## ordered Ba₀.₅Ca₀.₅Si₂ in Pbam
DFT-r2SCAN results
mean Bader basin volume (Ba): 28.1 Å³
mean Bader basin volume (Ca): 14.2 Å³
mean Bader basin volume (Si): 25.0 Å³

## La₂MoO₆ in C2/c
DFT-r2SCAN results
mean Bader basin volume (La): 18.3 Å³
mean Bader basin volume (Mo): 9.6 Å³
mean Bader basin volume (O): 14.5 Å³

## CrGeON in Pmc2₁
DFT-r2SCAN results
mean Bader basin volume (Cr): 14.2 Å³
mean Bader basin volume (Ge): 8.6 Å³
mean Bader basin volume (O): 11.8 Å³
mean Bader basin volume (N): 13.3 Å³

## Y₂Mg₃Pd₄ in P-3m1
DFT-r2SCAN results
mean Bader basin volume (Y): 15.2 Å³
mean Bader basin volume (Mg): 7.3 Å³
mean Bader basin volume (Pd): 30.3 Å³

## C₄H₁₂N₂O₉SU in C2/m
r2SCAN+rVV10 results
mean Bader basin volume (N): 6.5 Å³
mean Bader basin volume (H): 5.8 Å³
mean Bader basin volume (U): 14.7 Å³
mean Bader basin volume (C): 9.2 Å³
mean Bader basin volume (O): 16.3 Å³
mean Bader basin volume (S): 3.5 Å³

## C₁₀H₁₁CdNO₈ in P-1
r2SCAN+rVV10 results
mean Bader basin volume (N): 11.6 Å³
mean Bader basin volume (H): 3.6 Å³
mean Bader basin volume (Cd): 15.5 Å³
mean Bader basin volume (C): 8.0 Å³
mean Bader basin volume (O): 17.0 Å³

## La₃Au₂Ga₃ in Cmcm
DFT-r2SCAN results
mean Bader basin volume (La): 23.8 Å³
mean Bader basin volume (Au): 28.2 Å³
mean Bader basin volume (Ga): 23.6 Å³

## Na₃Cu₂O₄ in P2₁/c
DFT-r2SCAN results
mean Bader basin volume (Na): 8.7 Å³
mean Bader basin volume (Cu): 13.6 Å³
mean Bader basin volume (O): 16.2 Å³

## La2MnPt9 in P4/mmm
DFT-r2SCAN results
mean Bader basin volume (La): 16.6 Å³
mean Bader basin volume (Mn): 9.9 Å³
mean Bader basin volume (Pt): 18.6 Å³

## RbKIn₂Cl₄ in P2/m
r2SCAN+rVV10 results
mean Bader basin volume (Rb): 27.5 Å³
mean Bader basin volume (K): 21.7 Å³
mean Bader basin volume (In): 31.9 Å³
mean Bader basin volume (Cl): 36.4 Å³

## RbBiIn2I6 in R3
r2SCAN+rVV10 results
mean Bader basin volume (Rb): 31.5 Å³
mean Bader basin volume (Bi): 24.9 Å³
mean Bader basin volume (In): 31.1 Å³
mean Bader basin volume (I): 54.6 Å³

## NH₄CsBr₂ in I4₁/amd
DFT-r2SCAN results
mean Bader basin volume (Cs): 40.9 Å³
mean Bader basin volume (N): 16.4 Å³
mean Bader basin volume (H): 3.6 Å³
mean Bader basin volume (Br): 49.0 Å³